Calculations on V_Bi[0] in PdNiIn2Bi (P3m1, No. 156) (30 atoms per supercell) with PBEsol yield an electronic density of states near the Fermi level (within about 0.4 eV) of 0.477 states/eV per atom.

Calculations on a free-standing 2D crystal of ordered CoTeCl0.5Br0.5 (Pmm2, No. 25) (2-layer slab) with LDA (remark: doubtful) yield a work function of 6.23 eV.